Simulation summary

* Cu2AgPd3 in P-3m1, no. 164, (10-10) surface, 7.1 Å thick film: r2SCAN+SOC (remark: doubtful: it includes the strain energy of another functional's geometry) surface energy per unit area 1.6 J m-2